short-circuited Mo(110)/wurtzite Al$_{0.67}$Sc$_{0.33}$N(0001)/Mo(110) capacitor, 8 cation planes thick, ordered alloy with zigzag chains of the rarer cation, bcc Mo strained to fit the film, abrupt single-domain model, polarized from bottom to top, with one N vacancy in the outermost layer at the top interface, one per 83 Å², neutral cell, planes counted from the interface that the polarization points away from by r²SCAN+rVV10 (remark: not checked against measurements) -> layer-resolved defect-induced band shift vs. E$_F$ (cation layer 7) -0.22 eV, layer-resolved defect-induced band shift vs. E$_F$ (cation layer 8) -0.18 eV